First-principles data

* tetragonal KN3 (space group I4/mcm), -3% uniaxial strain along [100], other dimensions held: PBEsol strain energy E_s 2.292 meV per atom, σ (uniaxial, tension positive) -1.564 GPa
* AgZnPO4 (space group I-4), -1.6% biaxial strain in the (001) plane: MS0 strain energy E_s 1.429 meV per atom, mean in-plane normal stress in the tension-positive convention -0.740 GPa
* indium sesquioxide (In2O3) (space group C2/m), under uniaxial strain of +3% in the [100] direction, other dimensions fixed: r2SCAN strain energy E_s 6.555 meV per atom, σ (uniaxial, tension positive) 5.282 GPa
* Ca2In2S5 (space group P-3m1), -1.6% biaxial strain in the (0001) plane: vdW-DF2 strain energy E_s 3.943 meV per atom, mean in-plane normal stress in the tension-positive convention -1.433 GPa
* ordered In0.5Ga0.5P0.5As0.5 (space group R3m), -4.5% isotropic strain within the (0001) plane: CHGNet 0.3.0 (machine-learned potential) strain energy E_s 16.25 meV per atom, mean in-plane normal stress in the tension-positive convention -2.509 GPa
* D1a WNi4, +1.2% axial strain in the [110] direction: MEAM (force field) strain energy E_s 0.915 meV per atom, σ (uniaxial, tension positive) 2.035 GPa
* KSrRhH6 (space group F-43m), +3% biaxial strain in (110), no Poisson relaxation: r2SCAN strain energy E_s 5.773 meV per atom, mean in-plane normal stress in the tension-positive convention 2.241 GPa
* W2IrNi (space group Pmm2), +3% axial strain in the [100] direction: HSE12s (remark: doubtful) strain energy E_s 17.07 meV per atom
* IGZO (InGaZnO4) (space group R3m), +0.5% isotropic strain within the (10-10) plane: SOGGA11 strain energy E_s 0.161 meV per atom, mean in-plane normal stress in the tension-positive convention 0.914 GPa
* Ga2Te3 (space group I41md), -1.5% biaxial strain in the (001) plane: r2SCAN strain energy E_s 3.200 meV per atom, mean in-plane normal stress in the tension-positive convention -0.984 GPa
* half-Heusler TiPtGe (space group F-43m), +1% uniaxial strain along [111]: PBEsol strain energy E_s 1.037 meV per atom, σ (uniaxial, tension positive) 2.166 GPa
* Ruddlesden-Popper barium orthostannate, shear strain of +1.5% between the [001] and [100] directions: MS1 strain energy E_s 0.521 meV per atom, tangential stress 0.744 GPa
* mercuric telluride (HgTe) (space group F-43m), +1.2% isotropic strain within the (001) plane: PET-MAD-S 1.6+D3(BJ) (machine-learned potential) strain energy E_s 0.636 meV per atom, mean in-plane normal stress in the tension-positive convention 0.272 GPa
* YZr2N3 (space group I4/mmm), +1% biaxial strain in the (001) plane, other dimensions held: SevenNet-0 (machine-learned potential) strain energy E_s 4.382 meV per atom, mean in-plane normal stress in the tension-positive convention 5.249 GPa
* LaLu3O6 (space group Pmn21), -1% biaxial strain in the (100) plane: SevenNet-0 (machine-learned potential) strain energy E_s 2.002 meV per atom, mean in-plane normal stress in the tension-positive convention -2.494 GPa
* platinum(IV) sulfide (PtS2) (space group R-3m), -2.4% isotropic strain within the (0001) plane: GFN1-xTB (tight binding) (remark: doubtful: it relaxed to a cell whose proportions differ from the given one's by over 8%) strain energy E_s 6.562 meV per atom, mean in-plane normal stress in the tension-positive convention -2.469 GPa
* Cs3Rb2CuSb2 (space group R-3m), shear strain of +1.5% between the [0001] and [11-20] directions: r2SCAN strain energy E_s 0.134 meV per atom, tangential stress 0.065 GPa
* Rb2PdHg2Cl8 (space group C2/m), +1.5% shear strain between [010] and [001]: PET-MAD-S 1.6 (machine-learned potential) strain energy E_s 0.088 meV per atom, tangential stress 0.060 GPa
* orthorhombic PtSi (space group Pnma), +3% biaxial strain in the (100) plane: SevenNet-l3i5 (machine-learned potential) strain energy E_s 15.94 meV per atom, mean in-plane normal stress in the tension-positive convention 5.303 GPa
* half-Heusler YPdSb, -3.6% isotropic strain within the (001) plane: LDA strain energy E_s 34.95 meV per atom, mean in-plane normal stress in the tension-positive convention -7.166 GPa
* MgAg2Cu (space group I4/mmm), +2.4% isotropic strain within the (110) plane: HSE12s (remark: doubtful) strain energy E_s 8.224 meV per atom
* MoMn2Al (space group Fm-3m), -4.5% isotropic strain within the (001) plane: MACE-MPA-0 (machine-learned potential) strain energy E_s 43.93 meV per atom, mean in-plane normal stress in the tension-positive convention -11.00 GPa
* Rb2TeO2F4 (space group I4/m), under uniaxial strain of -2.4% in the [001] direction, other dimensions fixed: LDA strain energy E_s 3.848 meV per atom, σ (uniaxial, tension positive) -0.853 GPa
* ordered GaP0.8Sb0.2 (space group Imm2), -0.5% isotropic strain within the (100) plane: GFN1-xTB (tight binding) strain energy E_s 0.504 meV per atom, mean in-plane normal stress in the tension-positive convention -0.693 GPa
* IrAsTe (space group Pmn21), +2% biaxial strain in the (100) plane: LDA strain energy E_s 12.33 meV per atom, mean in-plane normal stress in the tension-positive convention 4.829 GPa
* ordered Mg0.75Zn0.25O (space group Cmmm), +1% isotropic strain within the (001) plane: rigid-ion Morse (force field) strain energy E_s 2.013 meV per atom, mean in-plane normal stress in the tension-positive convention 3.381 GPa
* B8 aluminum arsenide, +2.4% isotropic strain within the (0001) plane: PET-MAD-S 1.6 (machine-learned potential) strain energy E_s 10.49 meV per atom, mean in-plane normal stress in the tension-positive convention 3.751 GPa
* MgGeP2O8 (space group C2/m), -1% axial strain in the [001] direction: r2SCAN+D3(BJ) strain energy E_s 0.415 meV per atom, σ (uniaxial, tension positive) -1.307 GPa
* NaAgGa2Te4 (space group I-4), -2.25% biaxial strain in (001), no Poisson relaxation: PET-OMat-S (machine-learned potential) strain energy E_s 7.990 meV per atom, mean in-plane normal stress in the tension-positive convention -1.777 GPa
* Ti6N (space group P-31m), +1.5% biaxial strain in (0001), no Poisson relaxation: GFN1-xTB (tight binding) strain energy E_s 9.112 meV per atom, mean in-plane normal stress in the tension-positive convention 5.491 GPa
* Y2In2AlN5 (space group R-3m), +4.5% shear strain between [0001] and [11-20]: PET-MAD-S 1.6 (machine-learned potential) strain energy E_s 7.256 meV per atom, tangential stress 4.149 GPa
* Zn2GeTe4 (space group I-42m), +0.75% axial strain in the [100] direction: r2SCAN strain energy E_s 0.184 meV per atom, σ (uniaxial, tension positive) 0.255 GPa